First-principles data

Calculations on rhombohedral MgZn₆S₆Se in R3m with HSE06 hybrid DFT yield a calculated widest gap in the density of states around EF of 2.793 eV and a calculated HOMO-LUMO energy gap ΔEHL of 2.793 eV.
With r²SCAN50, we obtain for triclinic Ga₅AlPSb₅ in P1 a calculated widest gap in the density of states around EF of 2.228 eV and a calculated HOMO-LUMO energy gap ΔEHL of 2.228 eV.
Calculations on hexagonal YAlCO in P6₃mc with HSE06 hybrid DFT yield a calculated widest gap in the density of states around EF of 2.202 eV and a calculated HOMO-LUMO energy gap ΔEHL of 2.202 eV.
With HSE06 hybrid DFT, we obtain for substitutional Ti on the Sb site (TiSb) (site 1 of 4) in monoclinic Ge₂Sb₄SeTe₇ in Cm (1 of 12 replaced) a calculated widest gap in the density of states around EF of 0.429 eV, a calculated HOMO-LUMO energy gap ΔEHL of 0.429 eV, a net magnetic moment of the simulation cell (spin only) of 1 μB and a highest spin magnetic moment among all atomic sites of 0.973 μB.
With M06, we obtain for orthorhombic BeSiN₂ a calculated widest gap in the density of states around EF of 7.760 eV and a calculated HOMO-LUMO energy gap ΔEHL of 7.760 eV.
Calculations on a neutral Zr antisite on the Hf site (ZrHf) in tetragonal HfZrO₄ (hafnium zirconium oxide) in I4₁/amd (calculated in a cell of 24 atoms) with GW (G0W0 from r²SCAN) yield a calculated widest gap in the density of states around EF of 5.003 eV and a calculated HOMO-LUMO energy gap ΔEHL of 5.003 eV.
With HSE06 hybrid DFT, we obtain for neutral interstitial H (Hᵢ) in tetragonal HfSnO₄ (hafnium tin oxide) in P-42₁m (calculated in a cell of 24 atoms) a calculated widest gap in the density of states around EF of 4.210 eV and a calculated HOMO-LUMO energy gap ΔEHL of 0.000 eV.
With r²SCAN+rVV10, we obtain for substitutional Se on the As site (SeAs) in monoclinic Cs₂NiAs₂ (cesium nickel arsenide) in C2/c (1 of 12 replaced) a calculated widest gap in the density of states around EF of 0.329 eV and a calculated HOMO-LUMO energy gap ΔEHL of 0.329 eV.